According to HSE06+D3, AsF3 (Ama2) (remark: doubtful: two programs disagree under rev-vdW-DF2) has a length of lattice vector b of 7.453 Å, a unit-cell parameter c of 5.113 Å and a mean distance d_avg of the 3 nearest atoms from the As site of 1.748 Å.